## 4H-SiC in P63mc, Au on Si's site, 4H polytype, charge +1, spin 1, on the hexagonal site of Si, about Cs symmetry
r2SCAN on HSE06 geometries results
remark: the ground state is unsure
N↑ − N↓ summed over all Au atoms: 0.38 electrons
N↑ − N↓ summed over all C atoms: 1.46 electrons
N↑ − N↓ summed over all Si atoms: 0.16 electrons

## H loss from SiHF3* to give SiF3* and H* on the Si-terminated (210) facet of HfSi (axis convention b < c < a)
harmonic transition-state theory on rev-vdW-DF2 results
remark: this method missed its lab check on barriers
log10(kf/s⁻¹) at 200 °C: 12.6
log10(kf/s⁻¹) at 300 °C: 12.7
log10(kf/s⁻¹) at 400 °C: 12.8
base-10 logarithm of the per-site reverse rate constant in s⁻¹ at 300 °C and unit coverages: 11.6
common logarithm of the reaction probability per molecule striking the surface from the gas at 300 °C: 0.0

## HCHO* → HCO* + H* step on the (0001) facet of Ru precovered with 1.3 DMPD per nm², 1.59 nm² cell, dmpd: 2,4-dimethylpentadienyl
harmonic transition-state theory on rev-vdW-DF2 results
remark: this method missed its lab check on clean surfaces' barriers; an adsorbed state may be short-lived
base-10 logarithm of the per-site reverse rate constant in s⁻¹ at 300 °C and unit coverages: 7.1

## (110)-oriented rock-salt MgO/ZnO superlattice, 2 and 1 cation planes in turn, stress-free, space group Immm, pseudocubic axes a ≤ b
r2SCAN+rVV10 results
remark: this method missed its lab check
a-axis soft-mode frequency: 180 1/cm
ω_soft (E ∥ b): 180 1/cm
soft-mode frequency along the c axis: 250 1/cm
soft-mode share of the a-axis lattice permittivity: 0.14
soft-mode share of the b-axis lattice permittivity: 0.14
soft-mode fraction of the ionic dielectric constant along c: 0.21

## splitting of surface-bound Ti(CH3)Cl3 into surface-bound Ti(CH2)Cl3 and one hydrogen adatom on the Si termination of C54-TiSi2(111) precovered with CH3 at an areal density of 8.8 nm⁻², 1.36 nm² cell
harmonic transition-state theory on rev-vdW-DF2 results
remark: this method missed its lab check on clean surfaces' barriers; the surface itself rearranges; an adsorbed state may be short-lived; it may split as it lands; the layer rearranges into a higher form than its reference, and a lower one may exist; may include a further rebuilding of the surface; may be too fast, as any rise to the separated fragments isn't counted
log10(kf/s⁻¹) at 200 °C: -11.3
log10(kf/s⁻¹) at 300 °C: -7.5
log10(kf/s⁻¹) at 400 °C: -4.8

## Si2N2O in Cmc21, orthorhombic, P-B pair (P_Si–B_Si), charge +1, spin 1/2, about C1 symmetry, nucleus: Si with 1 O at 1.60 Å and 3 N at 1.70 to 1.81 Å, 1.81 Å from the atom with the most spin
PBEsol on HSE06 geometries results
remark: not fully relaxed
N↑ − N↓ in the atom's Voronoi cell: -0.001 electrons

## reduced-density amorphous InGaZnO4 (ρ = 5.53 g cm⁻³), Zn atom (bonded to 5 O; 3.84 Å from the defect) at two interstitial H from a split H2 (charge 0; as one H on metal and a hydroxyl; the metals nearest to either H are Zn at 1.6 Å, Ga at 2.4 Å, Zn at 2.5 Å, Ga at 2.6 Å and Zn at 2.7 Å)
r2SCAN results
remark: such values missed their lab check; a learned potential made the glass
nuclear quadrupole coupling constant C_Q of ⁶⁷Zn: -20.6 MHz
EFG asymmetry parameter η: 0.30

## antiparallel bilayer of GaSe-type AlSe sliding from AbbA BaaB to AbbA CbbC stacking, sites lettered from the bottom, anions in capitals
r2SCAN+rVV10 results
remark: not checked against measurements
interlayer binding energy (in AbbA BaaB stacking): 14.13 meV/Å²
energy barrier to sliding out of AbbA BaaB stacking: 13.16 meV per unit cell
sliding barrier per area (out of AbbA BaaB stacking): 1.086 meV/Å²
energy barrier for interlayer sliding away from AbbA CbbC stacking: 10.44 meV per unit cell
peak interlayer shear stress (out of AbbA BaaB stacking): 241 MPa